A slab cut parallel to the (111) plane of intermetallic ScPt₃ (ca. 9 Å thick, outermost scandium exchanged for zinc) was studied in LDA, where its density of states within about 0.2 eV of the Fermi energy equals 0.879 states/eV per atom.
The (100) surface of Ru3Pt in Imm2 (8.1 Å film) was studied in r2SCAN, where its density of states within about 0.2 eV of the Fermi energy equals 1.407 states/eV per atom.
The (11-20) facet of intermetallic MnBi in P6₃/mmc (4.2 Å thick) was studied in PBEsol, where its density of states within about 0.2 eV of the Fermi energy equals 0.693 states/eV per atom, its spin polarisation in the vicinity of the Fermi level equals 5.73 % and its maximum local spin moment equals 3.493 μ_B.
Within PBEsol, tetragonal BaFe₂As₂ is found to have a density of states within about 0.2 eV of the Fermi energy of 0.655 states/eV per atom.
Within PBE, TaSi₃C₄ in P3m1 is found to have a density of states within about 0.2 eV of the Fermi energy of 0.295 states/eV per atom.
The (010) facet of HfMoSi (hafnium molybdenum silicide) in Pnma (3.5 Å thick) was studied in PBEsol, where its density of states within about 0.2 eV of the Fermi energy equals 0.793 states/eV per atom.
Within PBEsol, the (001) facet of S-phase MgCuAl₂ (7.1 Å thick) is found to have a density of states within about 0.2 eV of the Fermi energy of 0.510 states/eV per atom.
Within r2SCAN, a sheet of PtTe in R-3m (4 layers) is found to have a density of states within about 0.2 eV of the Fermi energy of 0.454 states/eV per atom.
Within r2SCAN+rVV10, 1T-CrTe₂ is found to have a density of states within about 0.2 eV of the Fermi energy of 0.415 states/eV per atom, an average electron speed at the Fermi level of 6.451 10⁵ m/s, a spin polarisation in the vicinity of the Fermi level of 31.48 % and a maximum local spin moment of 3.065 μ_B.
The (010) facet of intermetallic TiAl₂ in Cmmm (6.1 Å thick) was studied in r2SCAN (remark: doubtful: the k-mesh, or the interpolation on it, may be too coarse), where its density of states within about 0.2 eV of the Fermi energy equals 0.381 states/eV per atom.
The (10-10) facet of dhcp Pd (9.5 Å thick) was studied in r2SCAN+rVV10, where its density of states within about 0.2 eV of the Fermi energy equals 2.036 states/eV per atom.
Si2CGe in P3m1 was studied in r2SCAN, where its density of states within about 0.2 eV of the Fermi energy equals 0.125 states/eV per atom.